Calculated properties

InAl$_7$N$_8$ (Cm, no. 8), In 3d5/2 level by HSE06 → binding energy relative to the valence band maximum 439.53 eV